1. interface of KNbO3 with KTaO3 on SrSnO3(001): a dielectric-dependent hybrid+SOC (remark: this method failed a lab check: barrier for electrons) electron barrier from KNbO3 into KTaO3 0.646 eV
2. Pm-3n Nb3Sn(110) on C2/c Ta2O5(100): r²SCAN+rVV10 with HSE06 band edges (remark: this method failed a lab check: a barrier's change between two metals on one substrate) n-type SBH 0.31 eV, p-type SBH 4.38 eV
3. Fd-3m Si(111) on P3121 BiPO4(0001): r²SCAN+rVV10 with HSE06 band edges hole barrier from Si into BiPO4 2.36 eV
4. NiAl(110) on SiC(10−10) (4H structure): r²SCAN+rVV10 (remark: this method failed its lab check) interfacial cleavage energy 2.83 J/m2, work of adhesion (capped at twice the metal surface energy) 2.83 J/m2, contact angle 65 deg
5. C2 Ni5Ge3(100) on F-43m AlSb(110): r²SCAN+rVV10 with HSE06 band edges (remark: this method failed a lab check: a barrier's change between two metals on one substrate) n-type SBH 0.89 eV, p-type SBH 0.66 eV
6. interface of PbTi0.75Hf0.25O3 with LaSc0.75Ga0.25O3 on LaSc0.75Ga0.25O3(001): a dielectric-dependent hybrid+SOC (remark: this method failed a lab check: barrier for electrons) electron barrier from PbTi0.75Hf0.25O3 into LaSc0.75Ga0.25O3 2.906 eV
7. Ni3Sb on top of AlGaN2(0001): DFT (r2SCAN) interface energy 1.52 J/m2
8. a-P0.8Sc0.2O2.3/InP heterojunction: dielectric-dependent PBE0 (remark: a learned potential made the glass; this method failed its lab check) computed Eg of the dielectric 8.855 eV
9. SnSe2(0001) on Ge2Sb2Te5(0001): r²SCAN+rVV10 work of separation (WoS) 0.26 J/m2, closest atomic contact across the interface 3.62 Å, interface dipole potential step ΔV 0.48 eV
10. C2/c Nb2O5(100) on Pm-3m LaAlO3(110): r²SCAN+rVV10 with HSE06 band edges hole barrier from Nb2O5 into LaAlO3 -0.25 eV, electron barrier from LaAlO3 into Nb2O5 -1.01 eV
11. W2C(010) on ScAl3(110): r²SCAN+rVV10 work of separation (WoS) 3.84 J/m2, closest atomic contact across the interface 1.93 Å, contact potential 1.10 eV
12. InGaP2(112) [zincblende (110)] on Ca2SnO4(010): r²SCAN+rVV10 work of separation (WoS) 1.64 J/m2, closest atomic contact across the interface 1.89 Å, interface dipole potential step ΔV -0.08 eV
13. P in place of Si at the interface of C54-TiSi2(111) on Si(001), 1.12×10¹⁴ per cm²: DFT (r2SCAN) (remark: an idealized interface; this method failed its lab check) change in n-type Schottky barrier height (doped − undoped) -0.04 eV
14. Li(110)/Ti-terminated Ti2AlC(0001) interface: r²SCAN+rVV10 interfacial cleavage energy 2.05 J/m2, work of adhesion (capped at twice the metal surface energy) 1.10 J/m2, contact angle 0 deg, equilibrium interface separation deq 2.61 Å
15. a-BaSiO3/SiGe heterojunction: r²SCAN with hybrid band edges (remark: a learned potential made the glass; this method failed its lab check) conduction band offset (BaSiO3 relative to SiGe) 2.45 eV, valence band offset (barrier for holes) 3.574 eV
16. SrTiO3/Sr0.5Pb0.5TiO3 on KTaO3(001): a dielectric-dependent hybrid+SOC hole barrier from SrTiO3 into Sr0.5Pb0.5TiO3 -0.669 eV, computed energy gap of SrTiO3 3.371 eV, computed energy gap of Sr0.5Pb0.5TiO3 2.618 eV
17. 1L-α-In2Se3 (tetrahedral In down)/Mo(111) interface: r²SCAN+rVV10 with HSE06 band edges (remark: the sheet didn't stay whole; this method failed a lab check: a barrier's change between two contacts, against spectra) n-type SBH 0.419 eV, p-type SBH 1.118 eV
18. ZrSeS/GeSe bilayer: r²SCAN+rVV10 with HSE06 band edges (remark: unreliable, as it has next to no gap) electron barrier from GeSe into ZrSeS -1.465 eV
19. Pb in place of Ge or Si at the interface of Si0.75Ge0.25 on Si(001), 0.84×10¹⁴ per cm²: DFT (r2SCAN) (remark: the alloy is an ordered stand-in) segregation energy from bulk Si -0.03 eV, bulk-to-interface segregation energy ΔE_seg (Si0.75Ge0.25 bulk reference) -0.01 eV, band line-up shift (Si0.75Ge0.25 minus Si) 0.00 eV
20. amorphous Si1O1.45N0.36 on Si: DFT (r2SCAN) (remark: a learned potential made the glass; this method failed its lab check) density of the dielectric 2.407 g/cm^3, ε∞ of the gate dielectric 2.474
21. a-ZrO2–Zr interface: DFT (r2SCAN) (remark: a learned potential made the glass; this method failed a lab check: effective work function on HfO₂) effective work function of the metal on the dielectric 3.657 eV
22. a-Al2O3–Ir3Ni interface: r²SCAN with HSE06 band edges (remark: a learned potential made the glass; doubtful) p-type SBH 3.435 eV
23. a-Sc0.8Al0.2O1.5/4H-SiC heterojunction: dielectric-dependent PBE0 (remark: a learned potential made the glass) computed Eg of the dielectric 6.036 eV
24. MgY on top of 3C-SiC(110): r²SCAN with HSE06 band edges (remark: this method failed its lab check) n-type SBH 0.66 eV, p-type SBH 1.56 eV
25. 1L-Bi2Te3/Nb(100) interface: r²SCAN+rVV10 (remark: the sheet didn't stay whole) work per unit area to rigidly separate the interface 4.235 J/m2, interfacial separation d_int 1.781 Å, work function Φ of the contact 3.620 eV, E_vac(with sheet) − E_vac(without sheet) 1.081 eV
26. VPt on top of InAlP2(110): DFT (r2SCAN) interface energy 0.88 J/m2
27. a-Al2Sn2O7/GaN heterojunction: r²SCAN with hybrid band edges (remark: a learned potential made the glass; this method failed a lab check: barrier for electrons) conduction band offset (Al2Sn2O7 relative to GaN) -0.096 eV
28. Ta3Al on amorphous ZrO2: DFT (r2SCAN) (remark: a learned potential made the glass; this method failed a lab check: effective work function on HfO₂) effective work function of the metal on the dielectric 3.853 eV
29. I4/m Ba2CaWO6(112) on Pnnm RuSb2(010): r²SCAN+rVV10 with HSE06 band edges hole barrier from Ba2CaWO6 into RuSb2 -2.95 eV, electron barrier from RuSb2 into Ba2CaWO6 0.78 eV
30. CoGa3 on top of 6H-SiC(000-1): r²SCAN with HSE06 band edges (remark: this method failed its lab check) n-type SBH 2.33 eV, p-type SBH 0.58 eV
31. TeO2/MgAl2Se4 bilayer: r²SCAN+rVV10 with HSE06 band edges (remark: this method failed a lab check: barrier for holes) hole barrier from MgAl2Se4 into TeO2 1.231 eV
32. NbZn3 on top of AlN(0001): DFT (r2SCAN) interface energy 1.93 J/m2